Calculated properties

Calculations on FeCo2Ni2 [R3m] with DFT-PBEsol yield a DOS within ~0.2 eV of E_F of 1.178 states/eV per atom, an electron spin polarization in an energy window around E_F of -61.75 %, a G_H of 84.73 GPa, an aggregate Young's modulus Y (VRH) of 223.8 GPa, an elastic stiffness c11 of 353.9 GPa and an elastic stiffness c12 of 161.9 GPa.

Calculations on a (001)-oriented film of La₃Pt₃P₂ (about 8 Å thick (on the ordered crystal's own axes), with Ag for the outermost Pt) with DFT (r2SCAN) yield a DOS within ~0.2 eV of E_F of 0.645 states/eV per atom.

With DFT-PBEsol, we obtain for a TiCoAl(100) slab [I4mm] (5.6 Å film) a DOS within ~0.2 eV of E_F of 0.923 states/eV per atom, an electron spin polarization in an energy window around E_F of 28.42 % and a largest single-site spin moment (m_max) of 0.623 μ_B.

Calculations on the (100) surface of Y2Cr2CSi2 [C2/m] (8.5 Å film) with optPBE-vdW yield a DOS within ~0.2 eV of E_F of 0.793 states/eV per atom, an electron spin polarization in an energy window around E_F of 16.34 % and a largest single-site spin moment (m_max) of 3.120 μ_B.